DFT results

RuSi (space group Pm-3m), dissolved Al, rich limits set by the pure elements or spontaneous vacancies, ignoring other compounds by RPBE on r²SCAN geometries (remark: the same calculation in r2SCAN missed its lab check; may not be converged with the cell's size; this route is in doubt) → equilibrium activation energy for diffusion by the Ru vacancy mechanism, relative to its most stable site (Ru-rich limit) 7.59 eV, Q (V_Ru mechanism, equilibrium, Si-rich, from the most stable site) 6.18 eV